Simulation summary

formula & space group & method & shear modulus (Hill average) [GPa] & Young's modulus (Hill average) [GPa] & elastic constant C11 [GPa] & elastic constant C12 [GPa] & elastic constant C13 [GPa] & elastic constant C33 [GPa] \\
\hline
tetragonal RhCo$_{4}$Al$_{5}$ intermetallic & #123 & PET-OMat-S (machine-learned potential) & 98.77 & 249.9 & 259.4 & 139.5 & 130.3 & 276.0 \\